compound; space group; case; functional; remark; result
Ni at the symmetric (11-24)[1-100] tilt GB in Ru (hcp); -; replacing Ru, 1.55 solute atoms per nm²; PBEsol + Landauer transport; "the same calculation in r2SCAN missed its lab check on pure metals' clean boundaries; may not be converged"; "ΔRA relative to the clean boundary -0.001 fΩ m²; RA 0.740 fΩ m²; mean electron reflectivity 56.5 %; Landauer G/A 0.7631 ×10¹⁵ S/m²"
reaction W(C6H6)2(g) + 15 O3(g) → W(s) + C6H6(g) + 6 CO2(g) + 15 O2(g) + 3 H2O(g); -; -; ωB97M(2) with measured sublimation enthalpies; the same calculation in ωB97M-V missed its lab check; reaction enthalpy ΔH at T = 298 K -61.78 eV
amorphous In-Ga-Zn oxide (In:Ga:Zn = 2:1:3); -; "O atom (bonded to 3 In and 1 Zn; 3.75 Å from the defect) at an O vacancy (charge +2; the missing O was bonded to 2 In and 2 Zn; nearest metals Zn at 2.1 Å, In at 2.3 Å, In at 2.3 Å, Zn at 2.4 Å and Zn at 3.5 Å)"; HSE06 on r2SCAN geometries; "such values missed their lab check; a learned potential made the glass"; ¹⁷O quadrupole coupling constant (C_Q) -2.58 MHz
gaseous AlH(AsH3); -; name: (arsine)hydridoaluminium; B2GP-PLYP-D3(BJ)//ωB97X-D3(BJ); "not checked against measurements; the neutral has a lower form; this method's vertical and adiabatic electronic energies are in an impossible order, so at least one is poor"; adiabatic electron affinity (AEA) for forming the rearranged anion 2.14 eV
atomic boron incorporated interstitially just below the (110)-oriented Rh surface; -; most stable subsurface site at depths of 2.15 to 4.3 Å, 1.6 B per nm²; rev-vdW-DF2; -; "Δz of B from the topmost clean-surface atoms (positive outward) -3.86 Å; closest boron–rhodium contact distance 2.02 Å; B Bader charge 0.36 e"
a free-standing (11-20) film of 8 cation layers cut from hexagonal (P-3m1) La2O3; -; indexed on a 3.9 × 3.9 × 6.1 Å cell, with 4 H2O taken up on each face per 41 Å² cell; one-shot HSE06 on r2SCAN+rVV10 orbitals and geometries; "not checked against measurements; some molecules are loosely bound and turn easily; sensitive to the arrangement of H"; IE shift vs. bare film (from bulk Ev, avg. of both faces) 1.16 eV
adsorbed cyclo-CH2CH2CH2CHCHCH on hexagonal MoSi2(10-11) with Si termination; -; -; RPBE//rev-vdW-DF2; the same calculation in rev-vdW-DF2 missed its lab check; ΔE_form (ref. CH4(g) and H2(g)) 6.58 eV
amorphous ternary oxide containing indium and zinc in a mole ratio of 1 to 5; -; "O atom (bonded to 4 Zn; 2.97 Å from the defect) (the lower in shift of 2 such) at an O vacancy holding one H (charge +1; as H on metal; the missing O was bonded to 4 Zn; nearest metals Zn at 1.9 Å, Zn at 2.0 Å, Zn at 2.0 Å, Zn at 2.6 Å and In at 3.0 Å)"; DFT (r2SCAN); "not checked against measurements; a learned potential made the glass; without the cell's charged background, about 0.2 eV higher per unit of positive charge; with the core hole its sign may differ"; "initial-state ΔBE(O 1s) vs. the O mean in the defect-free film 0.17 eV; ΔEB(O 1s, initial state) with respect to the same site in the defect-free cell 0.10 eV"
T-phase (P42/nmc) HfO2 (001) film with 6 layers of metal ions and vacuum on both sides; -; planes indexed using lattice constants 3.6, 3.6, 5.2 Å, after adsorption of 2 HCl on each face of the 25 Å² cell; r2SCAN+rVV10; "not checked against measurements; the bare film is only metastable; sensitive to the arrangement of H"; IE shift vs. bare film (from bulk Ev, avg. of both faces) 0.88 eV
the reactant complex of the gas-phase protolysis IrF6 + PH3 → Ir(PH2)F5 + HF; -; quartet; ωB97X-D3(BJ); -; "r_Ir–F (bond cleaved in the reaction) 1.96 Å; Mayer bond order of the reaction's scissile Ir–F bond 0.56; r_H–P (bond cleaved in the reaction) 1.39 Å; Mayer bond order of the reaction's scissile H–P bond 0.95; r_Ir–P (bond formed during the reaction) 3.25 Å; MBO of the Ir–P bond that forms in the reaction 0.02"
zinc blende ZnS with Cd on 4.17% of the cation sites; -; stress-free, one quasi-random Zn46Cd2S48 cell; r2SCAN+rVV10; -; "mean net Bader charge of Zn 0.97 e; mean net Bader charge of Cd 0.92 e; mean net Bader charge of S -0.96 e"
Zn on Hf's site near the interface of amorphous HfO2 on amorphous InGaZn4O7; -; 1.7 Å into the amorphous HfO2 from interface 1, at a site bonded to 7 O; HISS; "one site in one model; includes a wider rearrangement of the stack; the same calculation in HSE06 missed its lab check"; thermodynamic transition level ε(-1/-2) relative to the valence band maximum of amorphous InGaZn4O7 1.28 eV
hydroxylated α-cristobalite SiO2(101) (single silanols, 4.9 OH/nm²); -; "band of the bend of NH bonded to Hf and N (the lower in wavenumber of 2 such; one mode per cell) at the reacting site after the step O-HfCl3* + Me2NNH2 → O-HfCl2(NHNMe2)* + HCl (earlier: HfCl4 binds at O-H and loses Cl as HCl), in-plane cell area of 1.6 nm²"; rev-vdW-DF2; "such values missed their lab check in r2SCAN+rVV10; the product may have lower forms; less sure, as it couples to atoms that were held"; harmonic normal-mode frequency 345 cm⁻¹
amorphous LaAlO3; -; reaction La-O + HCl → La-Cl + H-O of one molecule with one La-O bond, at one 2.43 Å bond picked as typical, with the attacked La bonded to 8 O, and the leaving O to 4 La at angles of 103°, 105° and 110° to the bond; r2SCAN+rVV10; "this method missed its lab check on reaction energies; a learned potential made the glass; other bonds change too; the search is unsure in glasses with a metal; the molecule falls apart with no barrier; the attacked bond doesn't fully break; includes a lasting rearrangement of the glass"; "Gibbs free energy of reaction at 25 °C with each gas at 1 bar 0.28 eV; Gibbs free energy of reaction at 400 °C with each gas at 1 bar 0.90 eV; Gibbs free energy of reaction at 900 °C with each gas at 1 bar 1.71 eV"
(Ca, O)-codoped rock-salt AlN with 2.08% of the cations replaced by Ca and 2.08% of the anions by O; -; σ = 0, single SQS configuration, Al47CaN47O; DFT (r2SCAN); not checked against measurements; unit-cell dimension a 4.058 Å
oxygen vacancy (V_O) in the vicinity of the Si4O5N2/Si(001) interface; -; d_int = 0.6 Å (in a-Si4O5N2, from interface #1); DFT (r2SCAN); "one site in one model; one charge is only metastable; the same calculation in HSE06 missed its lab check"; "energy of the +2/+1 charge transition level above the valence-band maximum of silicon -0.43 eV; energy of the +2/0 charge transition level above the valence-band maximum of silicon -0.63 eV; energy of the +1/0 charge transition level above the valence-band maximum of silicon -0.83 eV; energy of the 0/-1 charge transition level above the valence-band maximum of silicon 1.30 eV; energy of the -1/-2 charge transition level above the valence-band maximum of silicon 1.60 eV"
transition state of nitrogen in-diffusion at the aluminum-terminated RuAl(100) surface; -; N overlayer of 5.6 nm⁻² (4/cell), least-bound adatom between its lowest-energy sites at depth ≤ 2.15 Å and at 2.15–4.3 Å, the rest remaining on the surface; rev-vdW-DF2; -; "Δz of N from the topmost clean-surface atoms (positive outward) -4.74 Å; closest nitrogen–aluminum contact distance 1.80 Å; closest nitrogen–ruthenium contact distance 1.84 Å; shortest distance from this nitrogen atom to another nitrogen atom of the layer 5.80 Å; N Bader charge -1.40 e"
wurtzite GaN; -; Be substituting for Ga next to Mg substituting for Ga, spin magnetic moments of 1 and 0 μB in charge states +1 and 0, respectively; hybrid DFT (HSE06); "one charge is never the lowest (negative U); the spin is unsure; from an extrapolated curve; such values missed their lab check"; "Franck–Condon energy EFC in final charge state +1, from the ground-state geometry of initial charge state 0 1.03 eV; electron–phonon coupling strength (Huang–Rhys factor) in charge state +1, from the geometry of charge state 0 19"
WC; P-6m2; migration of the Pd interstitial; optB86b-vdW on r2SCAN geometries; not checked against measurements; "migration energy in the (001) plane 1.62 eV; Em (3D), upper bound 3.71 eV; transition-state solution energy of Pd, highest saddle, vs. elemental bulk Pd 12.91 eV"
rutile SnO2; P42/mnm; Hg on Sn's site, charge +1, spin 1/2, about C2h symmetry, nucleus: Sn with 6 O at 2.04 to 2.13 Å, 3.88 Å from the atom with the most spin, mean of 2 alike; PBEsol on HSE06 geometries; -; Voronoi atomic spin population ρ 0.000 electrons
argutite (GeO2); -; Rh substituting for Ge, charge 0, spin 1/2, about D2h symmetry, nucleus: Ge with 6 O at 1.86 to 1.91 Å, 3.45 Å from the atom with the most spin, mean of 4 alike; PBEsol on HSE06 geometries; -; "CQ(⁷³Ge) 16.1 MHz; Voronoi atomic spin population ρ 0.000 electrons"
Si-terminated HfSi(210) slab with NO adsorbed (bulk axes b < c < a); -; -; detailed balance with unit sticking on rev-vdW-DF2; this method missed its lab check on binding energies; "log10 of the thermal desorption rate constant k_des in s⁻¹ at 200 °C -18.0; log10 of the thermal desorption rate constant k_des in s⁻¹ at 300 °C -11.9; log10 of the thermal desorption rate constant k_des in s⁻¹ at 400 °C -7.6"
sphalerite ZnSe; -; selenium–zinc divacancy, lowest-energy configuration for each charge state; DFT (r2SCAN); not checked against measurements; "lowest principal value of the force dipole tensor at defect charge q = 0 (positive when it dilates the crystal) -0.8 eV; P2 (q = 0), elastic dipole tensor eigenvalue with P1 ≤ P2 ≤ P3 (positive for expansion) 1.6 eV; maximum eigenvalue of the elastic dipole tensor Pij for q = 0 (positive = expansive) 1.6 eV"
rutile (TiO2); -; Ru substituting for Ti, charge -1, spin 1/2, about D2h symmetry, nucleus: O with 2 Ti at 1.93 to 1.94 Å and 1 Ru at 2.00 Å, 2.0 Å from the atom with the most spin, mean of 2 alike; r2SCAN on HSE06 geometries; in a test radical the isotropic part was over 25% off the all-electron value; "isotropic hyperfine interaction with the oxygen-17 nucleus -2.54 MHz; anisotropic ¹⁷O hyperfine coupling constant b (A∥ = a + 2b) -6.51 MHz"